intermetallic HfMnNi6 (P63/mmc) | r2SCAN+SOC | magnetic anisotropy constant: 0.17 MJ/m³ | magnetic anisotropy energy: 0.10 meV per magnetic atom | magnetic anisotropy field: 0.65 T
Si covered by a-Al0.9B0.1O1.5 | r2SCAN (remark: a learned potential made the glass; this method failed its lab check) | insulator density: 2.873 g/cm³ | insulator's optical permittivity: 2.635